First-principles data

GaBP2 (Cmmm)
functional: evGW0@PBEsol
calculated VBM–CBM gap: 1.15 eV

SrAuBi (F-43m)
functional: AM05
calculated VBM–CBM gap: 0.00 eV

Nb10Mo (C2/m), (001) surface, 6.2 Å film
functional: HSE06
calculated VBM–CBM gap: 0.00 eV

Nb3Ni (Pm-3n)
functional: HSE06
calculated VBM–CBM gap: 0.00 eV

Ti2N (P-31m), (10-11) face, film thickness 12.9 Å
functional: HSE06
calculated VBM–CBM gap: 0.00 eV

SrYMg4Pt2 (Pm)
functional: PBEsol
calculated VBM–CBM gap: 0.00 eV

RuAsSe (P21/c), (001) face, film thickness 14.1 Å
functional: LDA
calculated VBM–CBM gap: 0.00 eV

Mo3B4 (Immm)
functional: PBEsol
calculated VBM–CBM gap: 0.00 eV

Zr3S5Te (R3)
functional: r²SCAN+rVV10
calculated VBM–CBM gap: 0.94 eV

Ir2As2TeSe (P21)
functional: SCAN0
calculated VBM–CBM gap: 2.49 eV

La5Sn2Ge (Pbam)
functional: HSE06
calculated VBM–CBM gap: 0.00 eV

CsKC2 (Pnma), (010) surface, 14.6 Å film
functional: HISS
calculated VBM–CBM gap: 3.89 eV

half-Heusler TmAuSn, (110) face, film thickness 4.7 Å
functional: PBEsol+SOC
calculated VBM–CBM gap: 0.00 eV

Fe5Ir (P4/mmm)
functional: HISS
calculated VBM–CBM gap: 0.00 eV

Ga3As2Sb (P31m), (10-10) face, film thickness 6.2 Å
functional: PBEsol
calculated VBM–CBM gap: 0.62 eV

ordered InTe0.5Se0.5 (Cm), sheet, 1 layer thick
functional: HSE06+D3
calculated VBM–CBM gap: 2.13 eV

Sc4Co3Ge (P4/mmm)
functional: rMS-RPBEl
calculated VBM–CBM gap: 0.00 eV

NiTi (I4/mmm)
functional: BEEF-vdW
calculated VBM–CBM gap: 0.00 eV
measured: NiTi (phase not stated): band gap 0 eV (metallic, no gap)

Sr2Ni4GeSi (P-3m1), (10-10) face, film thickness 3.5 Å
functional: HSE06
calculated VBM–CBM gap: 0.00 eV

CsRbCd2P2 (P-3m1)
functional: HSE06
calculated VBM–CBM gap: 0.92 eV

Sc3RuAl3Sn2 (P-62m), (10-10) surface, 18.0 Å film
functional: HSE06
calculated VBM–CBM gap: 0.00 eV

MoRu2 (P63/mmc)
functional: PBEsol
calculated VBM–CBM gap: 0.00 eV

MgPtPdAl (F-43m), (110) face, film thickness 8.7 Å
functional: HSE06
calculated VBM–CBM gap: 0.00 eV

Fr2NaAsBr6 (Fm-3m), (110) surface, 11.7 Å film
functional: HSE06
calculated VBM–CBM gap: 3.13 eV